First-principles data

slab model of the monoclinic HfO2 (010) surface (P21/c, free-standing, 2 cation layers), bare by LDA on r²SCAN+rVV10 geometries (remark: not checked against measurements; it may have no barrier to the lower form; only metastable) → surface energy (mean of both faces) 2.43 J/m², energy relative to the bulk monoclinic (P21/c) phase 1997.8 meV per cation, magnitude of the difference between its faces' vacuum levels 0.01 eV